Calculated properties

| crystal | system | functional | remark | E_vac − EF [eV] |
|---|---|---|---|---|
| Re2SSe3 | ultrathin sheet | DFT (r2SCAN) | doubtful | 4.24 |